DFT results

Formula	Space group	System	Functional	Remark	Result
SiCl2 adsorbed on bare Rh(111)	-	coverage 1.01 per nm², intact	rev-vdW-DF2	at best metastable, as a reacted form is lower in r2SCAN+rVV10	closest bonding distance of adsorbate Si to surface Rh 2.28 Å
substitutional W at one Se site next to a vacant Se site in the same Se plane of freestanding single-layer 2H-WSe₂	-	-	rev-vdW-DF2	not checked against measurements	binding energy Eb (positive means attraction) for neutral pair from neutral constituents 1.02 eV
polar orthorhombic HfO₂ (space group 29) with cation-site Y at 6.25% and compensating O vacancies on 1.56% of the O sublattice	-	(001) film, +2% biaxial strain, Hf₃₀Y₂O₆₃ SQS cell, single domain, axis 1 = long axis, axis 3 ∥ P (fluorite reference)	DFT-LDA	not checked against measurements	d33,f (clamped film, out-of-plane) -5.44 pm/V
a-HfO₂ (6.7 OH/nm²)	-	reaction C6H13S* + H* → HexSH at a full inhibitor layer of hexanethiol (bound by HexSH + OH* → C6H13S* + H2O; 4.2 per nm²), 1.19 nm² supercell	transition-state theory on HSE06-D3(BJ)//r²SCAN+rVV10	r2SCAN+rVV10 missed its lab check on layers' densities and losses; one patch of a glass that a learned potential made; the loss may only thin the layer	log10(net TOF / s⁻¹) at 150 °C, without competing reactions 3.9; log10(net TOF / s⁻¹) at 250 °C, without competing reactions 6.8; log10(net TOF / s⁻¹) at 350 °C, without competing reactions 8.7; log10(net TOF / s⁻¹) at 450 °C, without competing reactions 9.9
gas-phase reaction Hf(CH3O)(MeCp)2(CH3) + Si(NH2)4 → Hf(CH3O)(MeCp)2(NH2) + Si(CH3)(NH2)3	-	second reactant: a molecular model of an amino group; surface modeled: silicon nitride	ωB97X-D3(BJ)	-	internuclear separation of the reacting Hf–C bond in the first reactant 2.27 Å; Mayer bond order (MBO) of the reactive Hf–C bond in the first reactant 1.07; q(Hf) (Hirshfeld, reactant 1) 0.56 e; Si–N interatomic distance for the bond undergoing reaction in the second reactant 1.72 Å; Mayer bond order in reactant 2 of the Si–N bond involved in the reaction 1.18; Si Hirshfeld charge (reactant 2) 0.46 e
NiTaAs	Pnma	crystal structure from r2SCAN, cell edges b, a, c in order of increasing length	HSE06 + Boltzmann transport with a constant mean free path	not checked against measurements	transverse orbital magnetoresistance Δρ/ρ at Bλ = 100 T nm (averaged over three axes) 9.2 %; transverse orbital magnetoresistance Δρ/ρ at Bλ = 1000 T nm (averaged over three axes) 230 %; orbital magnetoresistance with field parallel to current (average of three axes, B times mean free path = 100 T nm) 4.6 %; orbital magnetoresistance with field parallel to current (average of three axes, B times mean free path = 1000 T nm) 50 %
Ni₆Lu₃Si₂	Im3̄m	at the r2SCAN equilibrium geometry	r²SCAN + spin-orbit coupling + Boltzmann transport with a constant relaxation time	the same calculation in r2SCAN missed its lab check on Hall coefficients for a constant mean free path	initial slope dρ_H/dB of the ordinary Hall resistivity at 295 K (negative if electron-like) -13.0 ×10⁻¹⁰ m³/C
hydroxylated (101) surface of α-cristobalite SiO₂, initially with 4.9 single silanol groups nm⁻², after adsorbing 1.2 HCl nm⁻²	-	1.63 nm² surface cell	RPBE//r²SCAN+rVV10	-	vacuum level shift relative to the unmodified surface, referenced to the electrostatic potential deep in the slab 0.29 eV
a-In–Ga–Zn–O with cation ratio In:Ga:Zn = 1:4:1	-	In atom (bonded to 5 O at 2.03 to 2.52 Å), defect-free, melt-quenched sample 1	r2SCAN meta-GGA	such values missed their lab check, which had only other elements; a learned potential made the glass	¹¹⁵In NQCC (C_Q) -245 MHz; electric field gradient asymmetry parameter 0.75
gas-phase abstraction Co(tmeda)Cl2 + CH3 → Co(CH3N(CH3)CH2CHN(CH3)CH3)Cl2 + CH4	-	tmeda: tetramethylethylenediamine	transition-state theory with Eckart tunneling on PW6B95-D3(BJ)//ωB97X-D3(BJ)	not checked against measurements; spin-contaminated	log₁₀ of the second-order rate constant (cm³ molecule⁻¹ s⁻¹) in the infinite-pressure limit at 100 °C -16.9; log₁₀ of the second-order rate constant (cm³ molecule⁻¹ s⁻¹) in the infinite-pressure limit at 200 °C -16.3; log₁₀ of the second-order rate constant (cm³ molecule⁻¹ s⁻¹) in the infinite-pressure limit at 300 °C -15.8; log₁₀ of the second-order rate constant (cm³ molecule⁻¹ s⁻¹) in the infinite-pressure limit at 400 °C -15.4
Mg/Si co-substituted wurtzite Al₀.₇₅Sc₀.₂₅N with cation-site fractions of 2.08% Mg and 2.08% Si	-	fully relaxed, single Al₃₄Sc₁₂SiMgN₄₈ SQS	r²SCAN+rVV10	-	mean Born effective charge of Al, ⊥ c 2.61 e; average Born effective charge of Al, ∥ c 2.73 e; mean Born effective charge of Sc, ⊥ c 2.97 e; average Born effective charge of Sc, ∥ c 3.25 e; mean Born effective charge of Mg, ⊥ c 1.89 e; average Born effective charge of Mg, ∥ c 1.91 e
ZrHfO₄	Pc	F_O–C_O, alloy with ordered site occupancies, energetically preferred defect structure taken separately for each charge	HSE06 hybrid DFT	not checked against measurements	relaxation volume ΔV_rel of the +1 charge state, Fermi energy at the valence band edge 7.3 Å^3; defect relaxation volume in charge state +1 at EF = E_CBM 9.1 Å^3; gradient of formation energy against tensile biaxial strain, (001) plane, charge +1, p-type limit (EF at VBM) -93 meV/%; slope of defect formation energy vs. tensile strain, uniaxial stress along [100], charge +1, Fermi level at the valence band edge 17 meV/%
the gas-phase dissociation SnCl2I2⁺ → SnClI2 + Cl⁺	-	-	ωB97M-V//ωB97X-D3(BJ)	not checked against measurements	energy of dissociation at 0 K 6.77 eV
clean W(110)	-	band of the up-and-down vibration of H bonded to three W (mixed with the in-plane vibration of H bonded to three W; 2 modes per cell) at the reacting site after the step H2 → H* + H* (H2 dissociates at a bond to H), cell area 1.1 nm²	rev-vdW-DF2	not checked against measurements; the product may have lower forms	per-cell infrared absorption intensity for light polarized normal to the surface 0.0 km/mol
wurtzite AlN:O with 6.25% anion-site substitution and 2.08% of cation sites vacant for charge compensation	-	(0001) film at -2% biaxial strain, Al47N45O3 cell, single domain	DFT-LDA	the same calculation in r2SCAN+rVV10 missed its lab check	d33,f (clamped film, out-of-plane) 3.07 pm/V
Σ = 5 (430)/(100) asymmetrical tilt boundary about [001] in face-centred cubic Au	-	-	r2SCAN meta-GGA	not checked against measurements	separation work with plain, relaxed crystal surfaces as the final state 1.79 J m-2; single-crystal cleavage work parallel to the boundary planes 2.17 J m-2
(100) slab in vacuum with 7 cation layers cleaved from bulk rock-salt MgO (space group Fm-3m)	-	surface cell: 3 × 3, adsorbates: none	r²SCAN+rVV10	this method missed its lab check	Δd_1,2/d_bulk (cation layers counted from the surface, average of both surfaces) -1.0 %; Δd_2,3/d_bulk (cation layers counted from the surface, average of both surfaces) 0.3 %; Δd_3,4/d_bulk (cation layers counted from the surface, average of both surfaces) 0.1 %
gaseous NClBr⁺	-	singlet, cation of: bromochloronitrogen	ωB97M-V//ωB97X-D3(BJ)	-	relative electronic energy of the triplet (singlet = 0) 0.42 eV
O on an outer site of N in free-standing monolayer WSi2N4	-	-	HSE06 hybrid DFT	such sites, shapes and spins missed their lab check	N_↑ − N_↓ (q = -1) 0.0 μ_B; separation between the O atom and its closest neighbour, Si, for q = -1 1.61 Å; net Bader charge of O in the -1 charge state -1.67 e
one Pd atom on unsupported 1H-MoS₂ monolayer with three S columns removed around a single ring	-	-	HSE06+rVV10 on r²SCAN+rVV10 geometries	not checked against measurements; assumes that the spin changes freely; leaving the opening costs more	through-plane migration barrier across the sheet from the landing site 0.98 eV
initially bare NiAl(110), after adsorbing 13.0 N per nm²	-	reaction 1/2 N2(g) → N(surface), 0.92 nm² cell	rev-vdW-DF2//r²SCAN+rVV10	r2SCAN+rVV10 missed its lab check; a rebuilt layer, which a real surface needn't reach	mean reaction energy between zero coverage and this coverage -0.58 eV; average reaction energy from 8.7 per nm² to this coverage -0.99 eV
a-In–Ga–Zn–O with cation ratio In:Ga:Zn = 2:2:1	-	O atom (bonded to 1 In, 1 Ga and 2 Zn; 3.87 Å from the defect) at interstitial H (charge +1; as a hydroxyl; nearest metals Ga at 2.5 Å, Ga at 2.5 Å, In at 2.6 Å, Ga at 2.7 Å and In at 3.1 Å)	LAK on r²SCAN geometries	such values missed their lab check; a learned potential made the glass	¹⁷O quadrupole coupling constant (C_Q) 1.75 MHz
Co_5 on Ru(0001)-(2×2)-O (0.25 ML, hcp sites)	-	energetically best mounded or standing shape	r²SCAN+rVV10	the slab's magnetism may be an artefact	minimum Co-Co interatomic distance in the cluster 2.22 Å; d_min(O_surf) 1.92 Å; qB(cluster) 1.29 e; total Hirshfeld spin moment of the cluster 10.3 μ_B; binding energy of the cluster to the surface, relative to the free cluster in the same frozen geometry (positive if bound) 9.50 eV
the gas-phase reaction SiPh(OMe)3 → Si(OMe)3 + Ph	-	-	CCSD(T)//PBE0-D3(BJ)	not checked against measurements	bond dissociation enthalpy at 298 K 450.1 kJ/mol